Calculated properties

1. Al on Ti's site in amorphous Ru50Ti50, mean over sites: r²SCAN (remark: this method missed its lab check; a learned potential made the glass; only 1 site gave a value; sites were chosen for an easy hop of the host's atom) ΔEa vs Ti self-diffusion, vacancy hop (barrier difference − binding) 0.13 eV